Simulation summary

With HSE06@PBE, we obtain for neutral tellurium on the selenium site (Te_Se) (site 4 of 8) in a sheet of ordered MoSe1.6Te0.4 (30-atom cell) (remark: doubtful) an electron affinity χ of 3.39 eV.

Calculations on an indium dopant on a zirconium site (In_Zr) in SrZrO3 in Pnma, No. 62 (1 in 8) with optB88-vdW yield a M_tot per cell of 0.962 μB and a largest local spin magnetic moment μ_spin of 0.092 μB.

With WC, we obtain for MgZn3S2Se2 in Pm an electron effective mass m* of 0.16 m0.

With r²SCAN+D3(BJ), we obtain for ordered W0.2Mo0.8S0.8Se1.2 in Cm, No. 8 a hole effective mass m_h* harmonically averaged over directions of 0.836 m0.

With PET-OMat-S (machine-learned potential), we obtain for Co4CN in Fdd2, No. 43 a formation enthalpy of 0.04 eV/atom.

Calculations on the MgVO3 (110) surface in Cmcm, No. 63 (14.0 Å film) with HSE06 yield a specific surface energy of 1.28 J m⁻².

With LDA, we obtain for ordered ZrSe1.75S0.25 in R3m, No. 160 (remark: doubtful: it includes the strain energy of another functional's geometry) a mixing energy relative to ZrS2 and ZrSe2 in the Fd-3m structure of -0.151 meV per atom.

With rev-vdW-DF2, we obtain for SnPtSe4 in C2/m, No. 12 a volume of 23.9 Å³ per atom.

Calculations on ordered FeCoPd2As1.5P0.5 in Fmm2, No. 42 with BLYP (remark: doubtful: it includes the strain energy of another functional's geometry) yield a mixing energy relative to FeCoPd2P2 and FeCoPd2As2 in the P-4m2 structure of 32.62 meV per atom.

Calculations on an antimony dopant on a sulfur site (Sb_S) (site 2 of 2) in Sc3InS6 in R3, No. 146 (1 in 24) with LDA yield a M_tot per cell of 1 μB and a largest local spin magnetic moment μ_spin of 0.594 μB.

With PBEsol, we obtain for a neutral rhodium-site vacancy (V_Rh) (10-fold site) in CuRh2Sn2 in Pmma, No. 51 (30-atom cell) a density of states within about 0.4 eV of the Fermi energy of 0.474 states/eV per atom.

With r2SCAN, we obtain for the ordered Rb0.5K0.5AgTe (11-20) surface in P-3m1, No. 164 (7.1 Å film) an ionization potential (IP) of 4.59 eV.

Calculations on the Y3GeTe2 (100) surface in Immm, No. 71 (8.4 Å film) with LDA yield a density of states within about 0.2 eV of the Fermi energy of 0.531 states/eV per atom.

Calculations on MgPt4Pd4 in I4/mmm, No. 139 with PBEsol yield a density of states within about 0.2 eV of the Fermi energy of 1.077 states/eV per atom.

Calculations on a 2D form of ordered Hf0.5Ti0.5VSe4 with BEEF-vdW (remark: doubtful) yield a vacuum work function of 5.51 eV.

With optPBE-vdW, we obtain for the Ti2InN MAX phase (11-20) surface (7.6 Å film) (remark: doubtful: it includes the strain energy of another functional's geometry) a specific surface energy of 1.84 J m⁻².